DFT results

| Crystal | Method | Remark | Result |
|---|---|---|---|
| melt-quenched amorphous Si0.95Al0.05O1.05N0.617 | a learned potential | - | mass density 2.639 g/cm³; number density of atoms 79.263 atoms/nm³; average cation coordination number 4.002 |
| melt-quenched amorphous 35.2Ta2O5–28.7Y2O3–36.1HfO2 (mol%) | r2SCAN+rVV10 | a learned potential made the glass | mass density 7.513 g/cm³; Young's modulus (Y) 115.813 GPa; average cation coordination number 6.315; bond length averaged over all bonds 2.134 Å; energy of formation -3.477 eV/atom |
| melt-quenched amorphous Sb59Te41 | r2SCAN+rVV10 | a learned potential made the glass | mass density 5.99 g/cm³ |
| melt-quenched amorphous 29.9In2O3-48.1ZnO-22.1SnO2 (mol%) | r2SCAN+rVV10 | a learned potential made the glass | mass density 6.448 g/cm³; Young's modulus (Y) 108.236 GPa; average cation coordination number 5.157; bond length averaged over all bonds 2.090 Å; energy of formation -1.709 eV/atom |
| melt-quenched amorphous 49.7SiO2–18.1B2O3–16.1Al2O3–16.1ZnO (mol%) | r2SCAN+rVV10 | a learned potential made the glass | mass density 2.628 g/cm³; Young's modulus (Y) 65.298 GPa; average cation coordination number 3.855; bond length averaged over all bonds 1.662 Å; energy of formation -2.762 eV/atom |
| amorphous Si52Ca48 oxide | r2SCAN+rVV10 | a learned potential made the glass | mass density 2.774 g/cm³; Young's modulus (Y) 66.460 GPa; average cation coordination number 4.987; bond length averaged over all bonds 2.064 Å; energy of formation -3.198 eV/atom |
| amorphous Hf74Si19Al7 oxide | r2SCAN+rVV10 | a learned potential made the glass | mass density 7.47 g/cm³ |
| a-Ni82P11Zr7 | DFT-r2SCAN | a learned potential made the glass | mass density 8.42 g/cm³ |
| melt-quenched amorphous Y0.6Sr0.4O1.15N0.1 | r2SCAN+rVV10 | a learned potential made the glass | mass density 4.814 g/cm³; Young's modulus (Y) 81.097 GPa; average cation coordination number 5.669; bond length averaged over all bonds 2.381 Å; energy of formation -3.273 eV/atom |
| melt-quenched amorphous 56In2O3-44Ga2O3 (mol%) | r2SCAN+rVV10 | a learned potential made the glass | mass density 6.315 g/cm³; Young's modulus (Y) 116.110 GPa; average cation coordination number 5.242; bond length averaged over all bonds 2.057 Å; energy of formation -1.885 eV/atom |
| amorphous Ta72Al28 oxide | r2SCAN+rVV10 | a learned potential made the glass | mass density 6.46 g/cm³ |
| melt-quenched amorphous 56.2Ta2O5–23.4HfO2–20.3ZrO2 (mol%) | r2SCAN+rVV10 | a learned potential made the glass | mass density 7.59 g/cm³ |
| an amorphous solid of 30.0% Si, 70.0% Te by atoms | r2SCAN+rVV10 | a learned potential made the glass | mass density 4.46 g/cm³ |
| melt-quenched amorphous 67.5SiO2–22.5La2O3–9.9B2O3 (mol%) | r2SCAN+rVV10 | a learned potential made the glass | mass density 4.00 g/cm³ |
| melt-quenched amorphous Si0.74Al0.19Sr0.07O0.861N0.649 | r2SCAN+rVV10 | a learned potential made the glass | mass density 2.923 g/cm³; Young's modulus (Y) 135.394 GPa; average cation coordination number 4.234; bond length averaged over all bonds 1.823 Å; energy of formation -2.142 eV/atom |
| amorphous Sn50Ge30Zn20 oxide | r2SCAN+rVV10 | a learned potential made the glass | mass density 5.84 g/cm³ |
| amorphous Sb21Te79 | a learned potential | - | mass density 6.067 g/cm³; number density of atoms 28.910 atoms/nm³; mean number of nearest neighbours per atom 3.050 |
| melt-quenched amorphous 85.1SnO2–6.4In2O3–8.5SiO2 (mol%) | r2SCAN+rVV10 | a learned potential made the glass | mass density 6.25 g/cm³ |
| melt-quenched amorphous 34.4In2O3–43.8SnO2–16.4Al2O3–5.5Ga2O3 (mol%) | r2SCAN+rVV10 | a learned potential made the glass | mass density 6.104 g/cm³; Young's modulus (Y) 127.462 GPa; average cation coordination number 5.496; bond length averaged over all bonds 2.058 Å; energy of formation -2.072 eV/atom |
| a-Zr60Ta40 | DFT-r2SCAN | a learned potential made the glass | mass density 9.901 g/cm³; mean number of nearest neighbours 12.457; bond length averaged over all bonds 3.121 Å; energy of formation 0.171 eV/atom |
| melt-quenched amorphous 84SiO2–16BaO (mol%) | r2SCAN+rVV10 | a learned potential made the glass | mass density 2.90 g/cm³ |
| melt-quenched amorphous 61.3In2O3–21SiO2–9.7SnO2–8.1WO3 (mol%) | r2SCAN+rVV10 | a learned potential made the glass | mass density 6.32 g/cm³ |
| amorphous Hf76La19Si5 oxide | r2SCAN+rVV10 | a learned potential made the glass | mass density 8.63 g/cm³ |
| melt-quenched amorphous As35Sb17Te48 | a learned potential | - | mass density 5.591 g/cm³; number density of atoms 31.129 atoms/nm³; mean number of nearest neighbours per atom 2.809 |
| melt-quenched amorphous As34Sb8Te58 | r2SCAN+rVV10 | a learned potential made the glass | mass density 5.55 g/cm³ |
| a-Fe88B12 | DFT-r2SCAN | a learned potential made the glass | mass density 7.46 g/cm³ |
| amorphous Hf50Al25La25 oxynitride with 11% N | r2SCAN+rVV10 | a learned potential made the glass | mass density 7.395 g/cm³; Young's modulus (Y) 125.140 GPa; average cation coordination number 5.886; bond length averaged over all bonds 2.174 Å; energy of formation -3.382 eV/atom |
| amorphous Si86B7Zr7 oxynitride with 74% N | r2SCAN+rVV10 | a learned potential made the glass | mass density 3.088 g/cm³; Young's modulus (Y) 193.488 GPa; average cation coordination number 4.073; bond length averaged over all bonds 1.750 Å; energy of formation -1.508 eV/atom |
| melt-quenched amorphous Sb35As29S36 | r2SCAN+rVV10 | a learned potential made the glass | mass density 4.603 g/cm³; Young's modulus (Y) 25.394 GPa; mean number of nearest neighbours 2.673; bond length averaged over all bonds 2.545 Å; energy of formation -0.056 eV/atom |
| melt-quenched amorphous 34.9In2O3–23.8Ga2O3–41.3ZrO2 (mol%) | r2SCAN+rVV10 | a learned potential made the glass | mass density 5.961 g/cm³; Young's modulus (Y) 117.430 GPa; average cation coordination number 5.449; bond length averaged over all bonds 2.078 Å; energy of formation -2.383 eV/atom |
| melt-quenched amorphous Si0.95Y0.05O0.439N1.024 | r2SCAN+rVV10 | a learned potential made the glass | mass density 3.06 g/cm³ |
| amorphous Y39Si33Al28 oxide | r2SCAN+rVV10 | a learned potential made the glass | mass density 3.80 g/cm³ |